Compound & Symmetry & Theory & Result \\
\hline
Ti3TaNi2 & P4/mmm & r²SCAN & N(E_F) 1.09 per eV per atom \\
Cs3Bi2PuS6 & C2/m & r²SCAN+rVV10 & calculated band gap 1.01 eV \\